DFT results

monoclinic Zr2IrNiGe4 (zirconium iridium nickel germanide) [No. 6]
functional: DFT (r2SCAN)
heat of formation: -0.5 eV atom⁻¹

trigonal MnZnS2 (manganese zinc sulfide) [No. 156], spins alternating (10-10) planes
functional: DFT-PBEsol
largest local magnetic moment (spin contribution): 3.985 μB
energy relative to the FM-initialized state: -256.8 meV per Mn atom

TiTaSe4 [C2/m]
functional: r²SCAN+rVV10
heat of formation: -1.1 eV atom⁻¹

orthorhombic intermetallic WCrNi6 [No. 25]
functional: DFT (r2SCAN)
heat of formation: 0.0 eV atom⁻¹

Sc2FeZn4Ge2 [I4/mmm], spins ferromagnetic
functional: DFT (r2SCAN)
cell volume per atom: 17 Å³ per atom

C12H14N4O6Zn [P-1], at 2 GPa
functional: rVV10
computed lowest direct band-gap energy E_dir: 2.393 eV

tetragonal intermetallic Ni4AgAl5 [No. 123]
functional: DFT-PBEsol
heat of formation: -0.6 eV atom⁻¹

tetragonal intermetallic VRuCoAl [No. 99]
functional: DFT (r2SCAN)
mean density of states in a window of roughly ±0.2 eV centred on E_F: 0.499 states/eV per atom
mean Fermi speed: 2.097 10⁵ m/s
spin polarisation of the electronic states near the Fermi level: 84.18 %
shear modulus (VRH average): 119.8 GPa
isotropic Young's modulus in the Voigt–Reuss–Hill (VRH) scheme: 302.8 GPa
elastic tensor component C11: 372.8 GPa

trigonal Eu2 N2 O2 Si1 [No. 164]
functional: DFT (r2SCAN)
cell volume per atom: 16 Å³ per atom

tetragonal NaAlS2 (sodium aluminum sulfide) [No. 122]
functional: DFT (r2SCAN)
heat of formation: -1.4 eV atom⁻¹

monoclinic intermetallic La2IrRu2Ni [No. 12]
functional: optPBE-vdW
heat of formation: -0.4 eV atom⁻¹

trigonal Al3 As1 Ga1 Sb3 [No. 156]
functional: PET-OMAD-S (machine-learned potential)
remark: without LO-TO splitting
highest-frequency Γ mode without LO–TO splitting: 344 1/cm

monoclinic Ca1 Ge4 O9 [No. 5]
functional: HSEsol
computed VBM–CBM gap: 5.0 eV

AgAu2AsTe4 [I-42m]
functional: DFT-PBEsol
computed VBM–CBM gap: 0.0 eV

monoclinic Hg1 Mg6 S2 Te8 Zn3 [No. 8], +2% biaxial strain in the (100) plane, other dimensions held
functional: hybrid DFT (HSE06)
mean nearest-neighbour (NN) spacing: 2.659 angstrom
minimum first-shell distance around Mg: 2.408 angstrom
longest center-to-vertex distance in the Mg coordination polyhedron: 2.815 angstrom

Mo7Co [R-3m]
functional: DFT-PBEsol
remark: not the ground state
computed VBM–CBM gap: 0.0 eV